compound; symmetry; system; method; result
S3Sc4; #65; neutral Sc monovacancy (4-fold site), supercell of 28 atoms; HISS; density of states within about 0.4 eV of the Fermi level 0.401 states/eV per atom
AuCuPtTi; #119; (100) facet, 9.7 Å thick film; PET-MAD-S 1.6 (machine-learned potential); surface energy 1.88 J/m2